First-principles data

[Zn(C$_4$H$_4$O$_4$)(H$_2$O)$_5$](aq), octahedral, singlet, ligand bound by 1 carboxyl O; ligand, in any protonation state: succinate by ωB97M-V/SMD//B3LYP-D4 with no outer waters → intrinsic atomic orbital charge on Zn 1.56 e, intrinsic atomic orbital charge on the succinate ligand -1.62 e, mean intrinsic atomic orbital charge per water ligand 0.01 e, intrinsic atomic orbital charge on the most positive H 0.433 e
[Zn(C$_2$HO$_4$)(H$_2$O)$_4$]⁺(aq), octahedral, singlet, ligand bound by 2 carboxyl O, protonated at carboxyl O; ligand, in any protonation state: oxalate by ωB97M-V/SMD//B3LYP-D4 with no outer waters → intrinsic atomic orbital charge on Zn 1.58 e, intrinsic atomic orbital charge on the oxalate ligand -0.86 e, mean intrinsic atomic orbital charge per water ligand 0.07 e, intrinsic atomic orbital charge on the most positive H 0.443 e
[Zn(C$_2$H$_6$O$_7$P$_2$)(H$_2$O)$_4$](aq), octahedral, singlet, ligand bound by 2 phosphoryl O, protonated at alcohol O and phosphoryl O ×2; ligand, in any protonation state: 1-hydroxyethane-1,1-diphosphonate by ωB97M-V/SMD//B3LYP-D4 with no outer waters → intrinsic atomic orbital charge on Zn 1.56 e, intrinsic atomic orbital charge on the 1-hydroxyethane-1,1-diphosphonate ligand -1.70 e, mean intrinsic atomic orbital charge per water ligand 0.03 e, intrinsic atomic orbital charge on the most positive H 0.435 e